When Re on In's site in zinc-blende InP (space group F-43m) (charge 0, atom: P with 1 Re at 2.30 Å and 3 In at 2.61 Å, 2.3 Å from the defect) is calculated with HSE06 ΔSCF on r²SCAN geometries (remark: such values missed their lab check, which had only other elements; one k-point can split like atoms by about 0.3 eV), the core-level P 2p binding-energy shift (relative to the perfect crystal) is 0.18 eV.